Simulation summary

* 4H-silicon carbide (space group P6₃mc, #186), Feᵢ, 4H polytype, charge -1, spin 1/2, about C1 symmetry, nucleus: C with 4 Si at 1.79 to 1.98 Å and 1 Fe at 2.00 Å, 2.0 Å from the atom with the most spin: HSE A(¹³C) principal value (smallest in magnitude) -3.17 MHz, principal ¹³C hyperfine coupling constant of intermediate magnitude -7.79 MHz, ¹³C hyperfine tensor eigenvalue with the largest absolute value -11.9 MHz, core-polarization contribution to the ¹³C isotropic hyperfine coupling constant -2.65 MHz